Calculated properties

Q: What does r2SCAN give for tetragonal hafnium niobium nitride (HfNb2N) (space group #129) (+1% biaxial strain in the (001) plane) (remark: without LO-TO splitting)?
A: The highest zone-center phonon is 560 cm-1.

Q: What does EAM (force field) give for trigonal Cu-Al compound Cu2Al3 (space group #164) (+3.6% shear strain between [11-20] and [0001]) (remark: without LO-TO splitting)?
A: The highest zone-center phonon is 408 cm-1.

Q: What does GAM give for tetragonal Ni-Pt-Al compound NiPtAl2 (space group #123) (remark: without LO-TO splitting)?
A: The highest zone-center phonon is 351 cm-1.

Q: What does r2SCAN give for orthorhombic ordered CuIn0.5Ga0.5SeS (space group #42) (-1.5% uniaxial strain along [010]) (remark: without LO-TO splitting)?
A: The highest zone-center phonon is 330 cm-1.

Q: What does r2SCAN give for cubic Ti-Mo-Ir compound Ti2MoIr (space group #225) (remark: without LO-TO splitting)?
A: The highest zone-center phonon is 280 cm-1.

Q: What does rVV10 give for monoclinic SnBrI3 (space group #4) (at 2 GPa) (remark: without LO-TO splitting)?
A: The highest zone-center phonon is 239 cm-1.

Task: estimate the rVV10 result for triclinic Al2AgCuC2O2Cl8 (space group #1) (remark: without LO-TO splitting).
Answer: highest zone-center phonon 2110 cm-1

Task: estimate the PET-OMat-S (machine-learned potential) result for rhombohedral Co3IrGeSi3 (space group #146) (remark: without LO-TO splitting).
Answer: highest zone-center phonon 393 cm-1

Task: estimate the PBEsol result for LaAlF6 (space group R-3) (remark: without LO-TO splitting).
Answer: highest zone-center phonon 617 cm-1

Task: estimate the LDA result for tetragonal VGeSb (space group #107) (on the lattice of VGeAs) (remark: without LO-TO splitting).
Answer: highest zone-center phonon 306 cm-1

Q: What does SevenNet-0 (machine-learned potential) give for Ni2AuPb (space group P4/mmm) (remark: without LO-TO splitting)?
A: The highest zone-center phonon is 164 cm-1.

Q: What does PET-OMat-S+D3(BJ) (machine-learned potential) give for trigonal zirconium vanadium iodide (ZrVI6) (space group #162) (at 8 GPa) (remark: not the ground state; without LO-TO splitting)?
A: The highest zone-center phonon is 255 cm-1.